Calculated properties

[r²SCAN] Ba₂HfTe₄ (barium hafnium telluride) in P2₁/m, No. 11, neutral Vac(Ba) (site 2 of 2), 28-atom supercell: average outward displacement of the defect's nearest neighbors = 0.008 angstrom, max. displacement of host atoms = 0.367 angstrom
[r²SCAN] TaTi₃Ge₂Si₆ in C222, No. 21, neutral Ta(Ti) (next to 4 Ge and 6 Si), 48-atom supercell: average outward displacement of the defect's nearest neighbors = 0.021 angstrom, max. displacement of host atoms = 0.046 angstrom
[r²SCAN] D022 Ni₃W, neutral Vac(W), 36-atom supercell: average outward displacement of the defect's nearest neighbors = -0.016 angstrom, max. displacement of host atoms = 0.084 angstrom
[r²SCAN] WRu₆Al₅ intermetallic in Cmmm, No. 65, neutral W(Al) (site 3 of 3), 36-atom supercell: average outward displacement of the defect's nearest neighbors = 0.001 angstrom, max. displacement of host atoms = 0.038 angstrom
[r²SCAN] K₃TiNb₂O₉ (potassium titanium niobium oxide) in P-3m1, No. 164, neutral Vac(K) (site 2 of 2), 30-atom supercell: average outward displacement of the defect's nearest neighbors = 0.011 angstrom, max. displacement of host atoms = 0.163 angstrom
[r2SCAN+D3(BJ)] Nb₂SSe₃ in P-6m2, No. 187, neutral Vac(S), 36-atom supercell: average outward displacement of the defect's nearest neighbors = 0.236 angstrom, max. displacement of host atoms = 0.695 angstrom
[r²SCAN] La₃CoAl₃Sn₂ intermetallic in P31m, No. 157, neutral Sn(Al), 27-atom supercell: average outward displacement of the defect's nearest neighbors = 0.058 angstrom, max. displacement of host atoms = 0.114 angstrom
[r²SCAN] Sr3La4O9 in R3, neutral Sr-on-La antisite (site 2 of 4), 32-atom cell: average outward displacement of the defect's nearest neighbors = 0.065 angstrom, max. displacement of host atoms = 0.144 angstrom
[r2SCAN+rVV10] Mo₄SSe₄Te₃ in Cm, No. 8, neutral Vac(Se) (site 2 of 4), 24-atom supercell: average outward displacement of the defect's nearest neighbors = -0.021 angstrom, max. displacement of host atoms = 0.088 angstrom
[r²SCAN] Sr2CaAu2 in P4/mbm, neutral Sr-on-Ca antisite, 40-atom cell: average outward displacement of the defect's nearest neighbors = 0.067 angstrom, max. displacement of host atoms = 0.067 angstrom
[r²SCAN] Sc₃ZrN₄ (scandium zirconium nitride) in Cmmm, No. 65, neutral Vac(Zr), 32-atom supercell: average outward displacement of the defect's nearest neighbors = 0.158 angstrom, max. displacement of host atoms = 0.170 angstrom
[r²SCAN] ZrNbZn6 in P4/mmm, neutral Zn vacancy (next to 4 Nb and 8 Zn), 32-atom cell: average outward displacement of the defect's nearest neighbors = -0.019 angstrom, max. displacement of host atoms = 0.043 angstrom
[r²SCAN] MnCo₃Ga₂ intermetallic in P-3m1, No. 164, neutral Ga(Mn), 36-atom supercell (remark: doubtful): average outward displacement of the defect's nearest neighbors = -0.036 angstrom, max. displacement of host atoms = 0.078 angstrom
[r²SCAN] Pb₂Mg₂Se₃Te in P1, No. 1, neutral Mg(Pb) (next to 5 Se and 1 Te), 32-atom supercell: average outward displacement of the defect's nearest neighbors = -0.194 angstrom, max. displacement of host atoms = 0.261 angstrom
[r²SCAN] RbC₃O₃ in C2/m, No. 12, neutral Vac(O) (site 2 of 2), 28-atom supercell: average outward displacement of the defect's nearest neighbors = -0.004 angstrom, max. displacement of host atoms = 0.395 angstrom
[r²SCAN] SrZr₂Pt₂ intermetallic in I4/mmm, No. 139, neutral Vac(Sr), 25-atom supercell: average outward displacement of the defect's nearest neighbors = -0.022 angstrom, max. displacement of host atoms = 0.173 angstrom